First-principles data

[GGA-PBEsol] CoLaSi3 in #107: electrical resistivity of a square nanowire 8 nm wide at 300 K = 41.2 μΩ-cm
[r²SCAN] lead metavanadate (PbV2O6) in #147: calculated density = 5.81 g/cm³, E_coh per atom = 5.54 eV/atom [experimental value: PbV2O6 (Pnma): density 5.88 g/cm³]
[HSE] NaHS·H2O in #12: calculated VBM–CBM gap = 4.70 eV
[r²SCAN] NaBeAs in P63/mmc: ion-clamped dielectric constant = 7.11
[GGA-PBEsol] AlRh2Mg in #123: ρ(300 K) = 3.1 μΩ-cm
[r²SCAN] Ni2SrBaP2 in #164 (remark: the magnetic order is undecided): largest local moment = 0.09 μB, magnetic polarization J = 0.02 T, magnitude of the spin polarization at the Fermi level = 26 %, energy by which FM order is favored over the best competing order = 1 meV per magnetic atom
[r²SCAN] calcium cyanamide (CaCN2) in #166: net spin moment = 0.00 Bohr magnetons per atom
[linear response in PBEsol] Sn2Tc4Ac in #65: electron-phonon coupling constant λ = 0.33
[r2SCAN+U] hureaulite (Mn5(HPO4)2(PO4)2·4H2O) (remark: the magnetic order is undecided): largest local moment = 4.27 μB, magnetic polarization J = 0.15 T, energy by which FM order is favored over the best competing order = -4 meV per magnetic atom
[r²SCAN] CdAgNaAs2 in #119: calculated VBM–CBM gap = 0.00 eV
[HSE] AcScO3 in #74: calculated direct gap E_g^dir = 5.72 eV
[r2SCAN+rVV10] BiLuTe in #129: flat-surface solar absorptance = 48 %, −Re(ε)/Im(ε) at a wavelength of 633 nm = 0.00, reflectance (633 nm) = 41 %
[GGA-PBEsol] TcReTi in #63: formation energy = -0.37 eV/atom
[r²SCAN] TlNbZrC in #187: mean atomic volume = 17.1 Å^3/atom
[r²SCAN] wurtz-stannite CdAg2GeS4: ε_s = 9.3
[r²SCAN] MoWTiC3 in #160: energy above the convex hull of competing phases = 7 meV atom⁻¹, electronic DOS g(E_F) = 0.11 per eV per atom
[r²SCAN] VZnKO4 in #82: net spin moment = 0.00 Bohr magnetons per atom
[self-consistent phonons (a learned potential corrected by r2SCAN+rVV10, on DFT's structure as the potential relaxed it when warm)] Cs3Bi in Fm-3m, temperature: 300: SCPH lowest static phonon frequency of the superlattice at 300 K with an interatomic potential corrected to the r2SCAN level = 2 cm⁻¹, static frequency of the softest cell-doubling mode at 300 K (SCPH, r2SCAN-corrected potential) = 2 cm⁻¹, static frequency of the lowest-lying zone-centre optic mode at 300 K by SCPH with an interatomic potential corrected to the r2SCAN level = 40 cm⁻¹, static ω of the lowest optical phonon at Γ (if polar, T = 300 K, SCPH, r²SCAN-corrected ML potential) = 40 cm⁻¹, anharmonicity measure σ^A at 300 K (SCPH, structure relaxed with an r2SCAN+rVV10-corrected MLIP) = 0.61, volume at 300 K from SCPH with an r2SCAN-corrected machine-learned potential = 50.85 Å^3/atom
[the Wannier-Mott model (on r2SCAN's masses and permittivity)] GaRbTe2 in #140: a_exc (Wannier-Mott) = 13.9 Å, exciton binding energy E_b (Wannier–Mott model) = 0.082 eV
[r²SCAN] Nb2AgRbO6 in #160: ε_s = 37.5
[r2SCAN+D4] Ag2HgSI2 in Cmc21: average electron effective mass = 0.29 m0
[r2SCAN, of the electrons alone, at long wavelengths] Sn2Ag2SrTe4 in #166: birefringence Δn = 0.538, RI = 3.770
[Boltzmann equation in PET-MAD, on a structure that the potential relaxed and DFT didn't] yttrium(III) oxide (Y2O3) in #167, temperature: 300: mean LTC at 300 K (phonon Boltzmann equation, machine-learned force field) = 13.78 W/(m K), MLIP-BTE lattice thermal conductivity κ_L in the best-conducting direction at 300 K = 13.88 W/(m K), smallest principal value of the MLIP-based BTE lattice thermal conductivity tensor at 300 K = 13.58 W/(m K), κ_ph anisotropy ratio (max/min, 300 K, MLFF + BTE) = 1.02, mean phonon thermal conductivity κ_ph at 300 K for isotopically pure material (Boltzmann transport, machine-learned force field) = 13.78 W/(m K), phonon ⟨Γ/ω⟩ at 300 K (MLIP, BTE) = 1.6 % [experimental value: Y2O3 (cubic, Ia-3): thermal conductivity 14 W/(m K) (polycrystal, 300 K)]
[a fit to the RPA's screening (on r2SCAN's bands)] Pb3BaS4 in #139: inverse screening length μ = 1.19 Å⁻¹
[the Bethe-Salpeter equation (on r2SCAN's bands)] VNa3O3S in #161: total oscillator strength density of the lowest-lying bright exciton = 1.07 per nm³, exciton singlet–triplet splitting = 298.3 meV, oscillator strength f of the lowest-energy bright exciton, maximized over light polarization = 3.2 per nm³, BSE-calculated electron–hole binding energy of the lowest-lying spin-singlet exciton = 2.234 eV, splitting between the lowest singlet and the lowest bright exciton = 385 meV, E(first non-dark singlet) − E(S_1) = 111 meV
[HSE] RaTeI in #62: calculated direct gap E_g^dir = 1.86 eV
[r2SCAN+U] Ba2CoTeO6 in Fm-3m: mean atomic volume = 13.6 Å^3/atom
[r²SCAN] Na2CaSiO4 in I-4: ε_s = 6.2
[r²SCAN] HfN6 in #176: width of the transparency window above the lowest plasmon = 0.10 eV, spectral width of the hyperbolic region = 0.00 eV, chroma in the L*a*b* color space = 12, CIELAB lightness = 67, a* value = 11, color coordinate b* = -5
[GGA-PBE] Pt3Se2I2 in R3m: net spin moment = 0.00 Bohr magnetons per atom
[GGA-PBEsol] Bi3Ac2LaTe2 in #139: net spin moment = 0.00 Bohr magnetons per atom
[r²SCAN] InMg2 in #189: calculated density = 4.00 g/cm³, energy above the convex hull of competing phases = -7 meV atom⁻¹, E_coh per atom = 2.07 eV/atom, electronic DOS g(E_F) = 0.32 per eV per atom